Ir₃Au-covered ruthenium (0001) strained by −1% and held at 300 °C under 10000 Pa by VASP (RPBE) (remark: counted from water less hydrogen) => energy of adsorbed O 1.05 eV
osmium (0001) surface capped with Os₃Pt (100 Pa, 300 °C) by our DFT code (PBE) (remark: counted from water less hydrogen) => energy of adsorbed O -0.23 eV